DFT results

We ran ωB97X-D3(BJ) on the homogeneous gas reaction HfF4 + SiF2 → Hf(SiF3)F3 (bond insertion) (remark: a species has a lower isomer) and found that its r(Hf···F) in the product (cleaved bond) is 3.65 Å, its Hf–F Mayer bond order in the product (broken bond) is 0.02, its distance between the newly bonded Hf and Si atoms in the product is 2.73 Å, its BO_Mayer(Hf–Si) of the new bond in the product is 0.92, its distance between the newly bonded Si and F atoms in the product is 1.60 Å and its BO_Mayer(Si–F) of the new bond in the product is 1.14.